Simulation summary

At the r²SCAN level, the LaAl2N3(010) surface (Cmc2_1, no. 36) shows a surface energy per unit area of 1.4 J/m^2.
According to r²SCAN, the Be2Ge2SbAs3(011) surface (C2, no. 5) (remark: may be polar) has a surface energy per unit area of 0.9 J/m^2.
At the HSE level, Rb15Ga(BF4)Br9Cl6 (R3m, no. 160) shows a calculated energy gap of 5.0 eV.
At the r²SCAN level, the Sc2Fe3Co(100) surface (P4_332, no. 212) shows an E_vac − E_F of 3.5 eV.
At the r²SCAN level, SrIr3O6 (C2/m) shows a mean atomic volume of 14 Å³/atom.
At the r2SCAN+rVV10 level, KNbTe2 (P2_1/m, no. 11) shows a bulk elastic modulus of 45 GPa.
At the HSE level, Mg3In2AlP3Se2S (Pmn2_1, no. 31) shows a calculated lowest direct bandgap of 2.63 eV.
At the r²SCAN level, interstitial H in half-Heusler NbCoSn shows a change in total magnetization of the cell upon insertion of one H atom of 0.00 μB.
At the r2SCAN+rVV10 level, AuRh2S4 (P2/m) shows a crystal density of 6.07 g/cm3, an E_compound − E_competing phases of 162 meV/atom, a cohesive energy of the solid of 4.33 eV atom⁻¹ and a Fermi-level density of states of 0.72 per eV per atom.
At the HSE level, AlO(OH) (C2/m, no. 12) shows a calculated energy gap of 6.8 eV.
At the r²SCAN level, NaMg4Nb4WRu2 (P4/mmm) shows a net spin moment of 0.0 μB/atom.
At the r²SCAN level, Pt2NiGa (P4/mmm, no. 123) shows a mean atomic volume of 14 Å³/atom.
According to r2SCANh, Ti4Sn14IrAsO40 (P-1, no. 2) has a bandgap calculated with spin–orbit coupling (SOC) of 1.74 eV, a crystal density of 6.68 g/cm3 and an E_compound − E_competing phases of 34 meV/atom.
According to r²SCAN, Fe2Pt3Al (P2/m) has a mean atomic volume of 14 Å³/atom.
At the r2SCANh level, Ca23InPaW7O48 (P-1) shows a crystal density of 5.34 g/cm3 and an E_compound − E_competing phases of 19 meV/atom.
At the r²SCAN level, the ZnTi6N4(130) surface (Cmcm, no. 63) shows an E_vac − E_F of 3.5 eV.
According to r2SCAN+rVV10, the TeSe2(100) surface (C2, no. 5) has an ionization energy of 5.3 eV.
At the r2SCAN+U level, orthorhombic Y2W3O12 shows an enthalpy of formation of -2.8 eV atom⁻¹. When Y2W3O12 (Pbcn) is measured, the formation enthalpy is -4740 kJ/mol.
According to r²SCAN, the LiInO2(10-14) surface (R-3m, no. 166) has a surface energy per unit area of 0.8 J/m^2.
At the r²SCAN level, K2Ir3Ge2As (Cmcm, no. 63) shows a mean atomic volume of 23 Å³/atom.
According to r²SCAN, Ca2CoMnSi2O10 (P-1, no. 2) has a net spin moment of 0.0 μB/atom.
At the r²SCAN level, Ni2FeSb (P4/nmm, no. 129) shows a mean atomic volume of 16 Å³/atom.
At the r²SCAN level, Na3Cu4O8 (P-1, no. 2) shows a max. atomic moment of 0.13 μB, a J_s of 0.07 T and an unsigned degree of spin polarisation at E_F of 92 %.
According to r²SCAN, Ni2Pt3Ag2 (I4/mmm, no. 139) has a bulk elastic modulus of 181 GPa.